Calculated properties

| compound | space group | case | theory | remark | result |
|---|---|---|---|---|---|
| AlGaInSb3 | #1 | neutral aluminum vacancy (site 1 of 2), pure-element reservoirs, 24-atom supercell | PBEsol | - | defect formation enthalpy ΔHf 2.10 eV |
| PtTe | R-3m | P substituting for Te, under +1% of biaxial strain in the (0001) plane, 12.5% P | SCAN | - | near-Fermi-level density of states (DOS, window half-width ≈ 0.4 eV) 0.427 states/eV per atom |
| Al4NiCo2Pt | #123 | - | SevenNet-l3i5 (machine-learned potential) | - | enthalpy of formation -0.74 eV per atom |
| GaIn3N4 | #215 | - | GFN1-xTB (tight binding) | - | polycrystalline transverse sound velocity 2.425 km s⁻¹; Debye temperature ΘD from the average sound velocity 319.9 K |
| GeBiSbSe4 | - | neutral bismuth on the antimony site in a sheet, 28-atom host supercell | rev-vdW-DF2 | doubtful | workfunction 4.97 eV |
| Ge3Si | #156 | arsenic at the silicon position (site 2 of 2), substitution level 1/8 | vdW-DF-cx | doubtful: it includes the strain energy of another functional's geometry | ΔE_sub 0.35 eV |
| Ta3Ru5B2 | P4/mbm | Hf substituting for Ta (8-fold site), 1 in 12 | r2SCAN | - | near-Fermi-level density of states (DOS, window half-width ≈ 0.4 eV) 0.181 states/eV per atom |
| CuInSnO4 | Imma | - | vdW-DF-cx | doubtful: it includes the strain energy of another functional's geometry | enthalpy of formation -1.32 eV per atom |
| SnGe | #44 | (010) surface, H-terminated 13.1 Å slab | SevenNet-0 (machine-learned potential) | - | surface energy referenced to the bulk and molecular H2 0.175 J m⁻² |
| MoSSe | P-3m1 | sheet, 2 layers | LDA | - | computed smallest valence-to-conduction band gap at the same k-point 1.620 eV |
| 3R-MoSe2 | - | free-standing 2D crystal, 4-layer-thick film | rVV10 | doubtful | E_vac − E_CBM 4.31 eV |
| In4AlN2Sb3 | R3m | (11-20) surface, 6.2 Å film | r²SCAN+D3(BJ)-ATM | - | VBM depth below vacuum 4.76 eV |